Q: What does DFT (r2SCAN) give for CoRu2Ga2Al (P4/mmm, No. 123)?
A: The bulk modulus is 199 GPa.

Q: What does r²SCANh give for Cu2CoO4 (P-1, No. 2)?
A: The formation energy is -0.89 eV per atom.